DFT results

S3Se2SnZn4 in R3m, No. 160 / PET-MAD-S 1.6+D3(BJ) (machine-learned potential) / mean atomic volume 22.7 Å3/atom
BiO3Sc in R3c, No. 161, pressurized to 5 GPa / DFT (PBEsol) / static dielectric constant κ 40.9
ordered Sn0.375Ge0.625S0.5Se0.5, atomically thin sheet, biaxially strained in plane by +1% / GLLB-SC / CBM effective mass 0.21 m0
ordered Mg0.5Zn0.5HfO3 in R3, No. 146 / DFT-LDA (remark: doubtful) / orientationally averaged effective hole mass (harmonic average) 2.255 m0
In3GaSe4 in P3m1, -1% uniaxial strain along [0001] / PBE0@PBE / computed band gap 1.55 eV
FeMnPt in Fmm2, No. 42 / MACE-MPA-0 (machine-learned potential) / G_Hill 70.08 GPa / Hill-averaged Young's modulus 177.2 GPa / maximum zone-centre vibrational frequency of the computational cell 210.8 cm-1 / ν (Hill average) 0.264 / longitudinal wave velocity of the polycrystalline aggregate 4.225 km/s / transverse elastic wave velocity in the polycrystal 2.392 km/s
ReS2Se2W in P3m1, No. 156 / PBE+D3(BJ) / ρ 8.961 g cm⁻³ / average distance from each atom to its closest neighbor 2.442 Å / a-axis lattice constant 3.189 Å / lattice parameter c 12.46 Å / mean distance between the rhenium site and the 6 closest atoms 2.471 Å
FeNi2Pd in Pmm2, No. 25, [010], [100] shear strain component = +2.25% / DFT (PBEsol) / DOS within ~0.2 eV of EF 0.792 states/eV per atom / degree of spin polarisation around EF -62.48 % / maximum atom-resolved spin moment 3.041 Bohr magnetons / energy relative to the unstrained structure 2.429 meV/atom / tangential stress 2.927 GPa